1. InAl3P4 in P-43m, Ca on In's site, an ordered alloy: DD-RSH-CAM (remark: not converged with the cell's size; a lower state may be missing; this method missed its lab check on levels) emission width at 300 K (electron capture at charge 0) 0.30 eV
2. ordered Mg<sub>0.75</sub>Cd<sub>0.25</sub>Te in P-43m, titanium interstitial defect, alloy with an ordered atomic arrangement: DD-RSH-CAM (remark: a lower state may be missing; this method missed its lab check on levels) emission width at 300 K (hole capture at charge +1) 0.29 eV
3. cubic aluminum monophosphide, manganese interstitial defect: HSE06 (remark: a lower state may be missing; this method missed its lab check on levels) emission width at 300 K (hole capture at charge +1) 0.29 eV
4. rhombohedral yttrium oxide fluoride, nickel atom occupying an yttrium lattice site: HSE06 (remark: this method missed its lab check on levels) emission width at 300 K (electron capture at charge 0) 0.82 eV
5. ordered Ga<sub>0.25</sub>Al<sub>0.75</sub>P in P-43m, ruthenium atom occupying a gallium lattice site, alloy with an ordered atomic arrangement: HSE06 emission width at 300 K (electron capture at charge +1) 0.27 eV
6. rutile GeO2 in P42/mnm, Ru on Ge's site: HSE06 emission width at 300 K (electron capture at charge +1) 0.61 eV
7. cubic scandium(III) oxide in Ia-3, nitrogen interstitial defect: HSE06 (remark: a lower state may be missing; this method missed its lab check on levels) emission width at 300 K (hole capture at charge -1) 0.86 eV
8. zinc-blende CdTe in F-43m, Mo on Cd's site: DD-RSH-CAM emission width at 300 K (hole capture at charge 0) 0.29 eV
9. ordered Ga<sub>0.75</sub>Al<sub>0.25</sub>P in P-43m, iridium atom occupying a gallium lattice site, alloy with an ordered atomic arrangement: DD-RSH-CAM (remark: a lower state may be missing) emission width at 300 K (electron capture at charge +1) 0.28 eV
10. zinc blende ZnSe, palladium atom occupying a zinc lattice site: DD-RSH-CAM emission width at 300 K (hole capture at charge -1) 0.29 eV